DFT results

formula & symmetry & case & theory & surface energy [J m⁻²] \\
\hline
AlMn3Nb3Si2 & P-62m & (10-10) face & r2SCAN & 2.22 \\
LiBC & P-6m2 & (0001) face & r2SCAN & 1.18 \\